| formula | case | method | remark | oxygen-17 quadrupolar coupling C_Q [MHz] |
|---|---|---|---|---|
| gallium zinc oxide (amorphous, 5 Ga per 1 Zn) | O atom (bonded to 3 Ga; 3.35 Å from the defect) at an O vacancy (charge 0; the missing O was bonded to 2 Ga and 1 Zn; nearest metals Ga at 1.6 Å, Ga at 1.7 Å, Zn at 2.6 Å, Ga at 3.0 Å and Ga at 3.3 Å) | HSE06 on r2SCAN geometries | such values missed their lab check; a learned potential made the glass | 5.18 |